Compound & Symmetry & System & Theory & Remark & log10 of the equilibrium concentration of dissolved S in atoms per host atom at 100 °C & log10 of the equilibrium concentration of dissolved S in atoms per host atom at 400 °C & log10 of the equilibrium concentration of dissolved S in atoms per host atom at 800 °C \\
\hline
ScAl & Pm$\bar{3}$m & S interstitial defect, S$_2$ partial pressure of 1 bar, provided no compound precipitates & r²SCAN+rVV10 on rescaled r²SCAN geometries & not checked against measurements; beyond the dilute limit, so only a formal value & 11.1 & 3.9 & 0.7 \\
titanium & P6$_3$/mmc & S interstitial defect, H$_2$S and H$_2$ partial pressures of 1 bar each, compound formation neglected & PBEsol on rescaled r²SCAN geometries & not checked against measurements; beyond the dilute limit, so only a formal value & 21.5 & 10.6 & 5.7 \\